Simulation summary

When ordered CdSe$_{0.5}$Te$_{0.5}$ in P3m1 (under biaxial strain of +3% in the (0001) plane, other dimensions fixed) is calculated with PBE+D3, the min. optical phonon freq. at Γ (imag. as negative) is 26.94 1/cm.
When ordered In$_{0.875}$Al$_{0.125}$As in P-42m is calculated with r²SCAN, the theoretical density is 5.360 g/cm3, the mean nearest-neighbour (NN) spacing is 2.588 angstrom, the a-axis lattice constant is 6.051 angstrom, the c-axis length is 12.10 angstrom and the average distance from the As site to its first coordination shell is 2.606 angstrom.
When wurtzite GaAs is calculated with GW (G0W0@PBE), the calculated VBM–CBM gap is 0.90 eV. Experiment gives GaAs (phase not stated) a band gap of 1.4 eV (n+ layer, rounded value).
We ran HSE06@PBE on CdMg$_2$Se$_2$S in Cmc2$_1$ and found that its calculated minimum direct band gap is 3.044 eV.
When Cs$_6$Se$_2$ICl in P-6m2 is calculated with PBE, the formation energy from the elements is -1.22 eV/atom.
When MoNb$_3$S$_8$ in R3m is calculated with MACE-MPA-0 (machine-learned potential) (remark: doubtful: it includes the strain energy of another functional's geometry), the formation energy from the elements is -0.96 eV/atom.
When WMgSrBaO$_6$ in F-43m is calculated with HSE06@PBE, the calculated minimum direct band gap is 4.670 eV.
When AlGaPSb in P3m1 is calculated with MACE-MPA-0 (machine-learned potential), the elastic modulus C$_{44}$ is 29.30 GPa, the Poisson's ratio (Voigt–Reuss–Hill average) is 0.305, the Vickers hardness (empirical model) is 4.663 GPa, the longitudinal sound velocity v$_l$ (polycrystalline) is 5.157 km s⁻¹, the transverse wave speed c$_T$ in a polycrystalline solid is 2.732 km s⁻¹ and the elastic Debye temperature θ$_D$ is 310.8 K.
When InNa$_3$F$_6$ in Fm-3m is calculated with HSE06, the calculated VBM–CBM gap is 6.97 eV.
We ran MACE-MPA-0 (machine-learned potential) on Cu$_2$CaO$_2$ in I4$_1$/amd and found that its volume is 13.6 Å3/atom.
When a 2D slab of ordered W$_{0.5}$Mo$_{0.5}$Te$_2$ (strained -0.8% along both in-plane axes) is calculated with r²SCAN, the conduction band minimum below the vacuum level is 3.73 eV.
When ScIn2GaN4 in C2/m is calculated with PBEsol (remark: doubtful), the hole effective mass (harmonic mean over directions) is 0.669 m_0.